Formula & Symmetry & Case & Method & Remark & Result \\
\hline
BSi2As & I-42d & at 1.5 GPa & PBEsol & - & lowest optical phonon at the zone centre (negative if imaginary) 142.6 cm⁻¹ \\
ordered Mg$_{0.2}$Zn$_{0.8}$Te & #119 & - & MACE-MPA-0 (machine-learned potential) & without LO-TO splitting & top optical phonon 264 cm-1 \\
ScTiMn4 & F-43m & -2% biaxial strain in the (111) plane & mBEEF & doubtful & calculated band gap 0.00 eV \\
HfSi$_{4}$C$_{5}$ & #156 & - & optB88-vdW & - & volume 11.5 Å³/atom \\
AgMg$_{2}$GaO$_{4}$ & #121 & +1.12% shear strain between [001] and [100] & HSE06 & without LO-TO splitting & top optical phonon 657 cm-1 \\
AlB$_{4}$N$_{5}$ & #119 & - & LDA & doubtful: it includes the strain energy of another functional's geometry & energy of formation -1.43 eV/atom \\
Nb$_{6}$PtAg & #200 & - & PET-OMAD-S (machine-learned potential) & - & lowest optical phonon at the zone centre (negative if imaginary) 91.98 cm⁻¹ \\
Sr$_{2}$FeWO$_{6}$ & #225 & - & r2SCAN & without LO-TO splitting & top optical phonon 799 cm-1 \\
ordered YAs$_{0.2}$Sb$_{0.8}$ & #139 & - & PBEsol & - & energy of formation -1.25 eV/atom \\
In$_{7}$Sn$_{2}$ & #162 & +1.6% biaxial strain in the (11-20) plane, other dimensions held & r²SCAN+SOC & doubtful & density of states within about 0.2 eV of the Fermi level 0.444 states/eV per atom \\
ordered Cd$_{0.5}$Zn$_{0.5}$SnTe$_{2}$ & #12 & - & HSE06 & - & calculated band gap 0.00 eV \\
ordered In$_{0.25}$Al$_{0.75}$Se & #186 & at 3 GPa & HSE06+D3(BJ) & - & calculated band gap 1.32 eV \\